Q: What does SOGGA give for Al2Ni2RuGe (I4/mmm) (remark: doubtful: the cell and its end members may not have kept one structure)?
A: The excess enthalpy over a mechanical mixture of P4/mmm RuNi2Al3 and P4/mmm RuNi2Ge3 is -17.99 meV/atom.